MgPt2Si2 in C2/m, neutral C interstitial, 30-atom cell, from the pure elements by OFR2 (remark: doubtful: it includes the strain energy of another functional's geometry) => defect formation energy 2.49 eV
α-HfSb$_2$ (010) surface, 3.7 Å film by SG4 => workfunction 3.99 eV
CaRuGa$_2$ intermetallic in Pnma by MACE-MPA-0 (machine-learned potential) => formation energy per atom -0.46 eV/atom
chalcopyrite CuGaS$_2$ in I-42d, I substitutional on S (IS), 1 in 16 by SCAN+rVV10 (remark: doubtful: it includes the strain energy of another functional's geometry) => substitutional energy 2.69 eV
MoRh$_4$ intermetallic in I4/mmm by AM05 => DOS within ~0.4 eV of E$_F$ 1.153 states/eV per atom
scandium indium aluminum nitride Sc$_2$InAlN$_4$ in P4/mmm, (110) face, 11.1 Å film by HSE12 => ionization energy 4.59 eV
zirconium nickel germanide ZrNiGe in P6$_3$mc, (10-10) face, 3.5 Å film by HSE06 => workfunction 4.53 eV
calcium tungsten oxide CaWO$_4$ in I4$_1$/a, Se substitutional on W (SeW), 10% Se by HSE06 => lattice parameter along the a axis 5.246 angstrom, c lattice constant 11.43 angstrom, mean dopant–neighbour distance over the 4 closest atoms 1.645 angstrom, change in average atomic volume -0.419 %